According to PBE0-D3(BJ)//ωB97X-D3(BJ), the gas-phase dissociative ionization e⁻ + ZrF4(thf) → ZrF4⁺ + THF + 2 e⁻ (thf: tetrahydrofuran) (remark: not checked against measurements) has a thermochemical threshold energy at 0 K of 14.56 eV.

According to r2SCAN + T-matrix and Boltzmann transport, substitutional Mg on the C site in 4H-carborundum (P6₃mc, no. 186) (4H host, 1×10²⁰ cm⁻³ of uncharged defects, Mg shifted off the k-type C site, akin to an interstitial next to a vacancy) (remark: this method missed its lab check) has a mean phonon-defect scattering rate (2 THz) of 0.62 ns⁻¹, a mean phonon-defect scattering rate (3 THz) of 3.9 ns⁻¹, a mean phonon-defect scattering rate (4 THz) of 18 ns⁻¹, a mean phonon-defect scattering rate (6 THz) of 270 ns⁻¹, a mean phonon-defect scattering rate (8 THz) of 240 ns⁻¹ and a mean phonon-defect scattering rate (12 THz) of 220 ns⁻¹.

According to r²SCAN, interstitial H near the interface of Si4O5N2 on Si(001) (5.5 Å into the Si from interface 1, bonded to 2 Si at charge +1, bonded to 1 Si at charge -1) (remark: one site in one model; a metastable level in HSE06; the same calculation in HSE06 missed its lab check) has a transition level above valence band of Si (+1/0) of 0.59 eV.

At the PBE0-D3(BJ)//ωB97X-D3(BJ) level, the gas-phase dissociation SeH(OiPr) → SeH + OiPr (remark: not checked against measurements) shows a bond dissociation energy at 0 K of 2.10 eV.

At the r2SCAN+rVV10 level, a single Ni adatom on bare TiN(100) (unreacted with the surface) (remark: this method missed its lab check) shows a binding energy against the free atom (positive if bound) of 2.66 eV.

According to LC-ωPBE-D3(BJ)/SMD//B3LYP-D4, the breaking of the Nb-O bond in a cluster model of Nb₂O₅, NbO(OH)₂-ONbO(OH)₂, by HF with H₃O⁺ participation in the aqueous phase (3 further explicit waters, etchant at 1 mol/L, its parts already together, a second alternative to the lowest path found, a path on which the metal first binds the new group) (remark: this method missed its lab check; rough, as a constrained structure stands in for a saddle; the metal has fewer neighbors than in many solids, so may react far more easily than its film; the metal may hold too few waters; ωB97M-V's barriers on metals are below measured ones; forms with a further bridge, which can be much lower, were left out) has a Gibbs energy barrier at 25 °C (largest rise from the reactants or any minimum reached first) of 52.9 kJ/mol.

According to RPBE//rev-vdW-DF2, SiHN(CH₃)₂_ad → SiN(CH₃)₂_ad + H_ad on IrSi (011) (Si-terminated, axes b < a < c) (remark: the saddle has no imaginary mode on a rigid slab) has an activation barrier from the adsorbed reactant of 0.74 eV.

According to rev-vdW-DF2//r2SCAN+rVV10, the etch step (*O)3Si(OH) + HF(g) + H2O(g) → (*O)3SiF + H2O(g) + H2O(g) (HF replacing OH, with H2O as the proton's relay) on amorphous SiO₂ terminated with free OH groups at 1.4 per nm² (Si center with Si-O distances of 1.62, 1.64, 1.64 and 1.66 Å before reaction, 1.62 Å bond cleaved, 1.45 nm² simulation cell) (remark: r2SCAN+rVV10 missed its lab check on barriers; a lower adsorbed state, with the proton already passed, may exist; one patch of a glass that a learned potential made; one site of one small amorphous model; other bonds change too; the surface is metastable, as it has a lower form) has an activation barrier (from the adsorbed state) of 0.62 eV.

According to CCSD(T)//ωB97X-D3(BJ), gaseous Fe(OH) (name: hydroxoiron) (remark: not checked against measurements) has an anion vertical detachment energy of 1.29 eV.

At the r2SCAN-D4//ωB97X-D3(BJ) level, the gas-phase dissociative ionization e⁻ + BH2Ph → BHPh⁺ + H + 2 e⁻ (remark: not checked against measurements) shows a thermochemical threshold energy at 0 K of 10.87 eV.

At the r2SCAN molecular dynamics level, one impact of a neutral 25 eV Ar atom on adsorbate-free buckled-dimer Si(100)-p(2×2) surface (incident along the normal, aimed at a point 0.1 Å from the middle of the widest gap between the top atoms, on a line that passes 2.00 Å from Si 1.4 Å below the top and 0.10 Å from Si 2.7 Å below the top, slab at 0 K) (remark: the slab is thin for this impact; one trajectory, not a mean) shows a greatest depth of the Ar (below the host's highest atom, negative above it) of 2.93 Å.

According to HISS, an interstitial O2 molecule in amorphous InGaZnO4 of low density (5.24 g/cm³) (at a site beside a void where it rests at charge 0 as a triplet O2 molecule, with O bonded to no metal, and O bonded to no metal) (remark: a learned potential made the glass; not checked against measurements, and a related check on crystals missed; one site in one model; includes a lasting rearrangement of the glass) has a transition level below conduction band (0/-2) of 1.12 eV, a transition level below conduction band (0/-1) of 0.88 eV and a transition level below conduction band (-1/-2) of 1.36 eV.

According to optB88-vdW//r2SCAN+rVV10, the reaction N-H* + RuCp2 → N-Ru(C5H5)* + CpH (RuCp2 = bis(cyclopentadienyl)ruthenium) on β-Si3N4(0001) with 6.0 OH and 6.0 NH per nm² (1.50 nm² cell) (remark: not checked against measurements; a structure isn't fully relaxed; the slab has a lower form) has a reaction energy (from the separated reactants to the adsorbed products) of 1.59 eV, a reaction energy (from the separated reactants to the separated products) of 2.01 eV and a desorption energy of the gaseous product of 0.43 eV.

At the optB88-vdW//rev-vdW-DF2 level, the reaction Mo(NH2)Br3* → MoBr3* + NH2* on Mo/N-terminated β-Mo2N(001) (remark: the same calculation in rev-vdW-DF2 missed its lab check; a reactant or product has no intact minimum; further bonds break past the saddle) shows an activation barrier from the adsorbed reactant of 0.99 eV.

At the HSE06 on r2SCAN+rVV10 geometries level, B1-structure Ga₀.₇₅Sc₀.₂₅N with O at an anion-site fraction of 6.25% and charge-compensating cation vacancies at a cation-site fraction of 2.08% (cell and ions relaxed to zero stress, single Ga₃₅Sc₁₂N₄₅O₃ SQS cell) (remark: not checked against measurements) shows a highest filled level relative to the wurtzite phase's (aligned at the anions) of -0.11 eV and a lowest empty level relative to the wurtzite phase's (aligned at the anions) of 0.29 eV.

According to rev-vdW-DF2//r2SCAN+rVV10, diethylzinc adsorbed on a full inhibitor layer of aniline (bound by aniline → C6H6N* + ½ H2; 2.6 per nm²), less one molecule per cell, on clean Mo(110) surface (surface cell area 1.54 nm²) (remark: not checked against measurements) has a molecular adsorption energy (negative if bound) of -1.55 eV.